1. BiGaSO6 in P312, trigonal: PBEsol hole mass (harmonic mean over directions) 0.631 m_e, shear modulus (Hill average) 71.17 GPa, Young's modulus (Hill average) 186.6 GPa, elastic constant C11 304.1 GPa, elastic constant C12 151.4 GPa
2. B7N4P3 in I-4m2, tetragonal: r²SCAN (remark: doubtful) hole mass (harmonic mean over directions) 0.344 m_e
3. Pb3Zn2S2Se3 in R3m, rhombohedral: r²SCAN hole mass (harmonic mean over directions) 0.529 m_e
4. Cs4OBrI in I4mm, tetragonal: PBEsol (remark: doubtful) hole mass (harmonic mean over directions) 0.989 m_e
5. Cs3SbTe3 in R3m: HSE06 (remark: doubtful) hole mass (harmonic mean over directions) 1.156 m_e
6. CuTaO3 in R-3c, rhombohedral: PBEsol (remark: doubtful) hole mass (harmonic mean over directions) 2.324 m_e
7. Rb5BrI4 in I4/mmm, tetragonal: PBEsol hole mass (harmonic mean over directions) 1.216 m_e, shear modulus (Hill average) 5.52 GPa, Young's modulus (Hill average) 14.26 GPa, elastic constant C11 18.47 GPa, elastic constant C12 12.53 GPa
8. AgZn2BO4 in I-42m: rVV10 hole mass (harmonic mean over directions) 1.452 m_e
9. SrCaBi2B2S8 in Cm, monoclinic: r²SCAN (remark: doubtful) hole mass (harmonic mean over directions) 0.680 m_e
10. Ca5SSe4 in Immm, orthorhombic: PBEsol hole mass (harmonic mean over directions) 0.397 m_e, shear modulus (Hill average) 36.06 GPa, Young's modulus (Hill average) 88.38 GPa, Poisson's ratio (Hill average) 0.226, longitudinal speed of sound in a polycrystal 5.252 km/s
11. LaTlS2 in R3m: LDA hole mass (harmonic mean over directions) 0.484 m_e
12. MgCdZn2Te4 in R3m, rhombohedral: r²SCAN hole mass (harmonic mean over directions) 0.319 m_e